Calculated properties

Q: What does r²SCAN+rVV10 give for the reaction [C4H9S]* + Si2Cl6 → Cl* + [C4H9S]Si(SiCl3)Cl2 at a full inhibitor layer of butanethiol (bound by BuSH → C4H9S* + ½ H2; 6.1 per nm²), less one molecule per cell, on pristine Cu(111) (1.48 nm² cell)?
A: The TS bond length of the reacting Si–S pair is 2.55 Å, the TS bond length of the reacting Si–Cl pair is 2.19 Å and the TS bond length of the reacting Cl–Cu pair is 2.37 Å.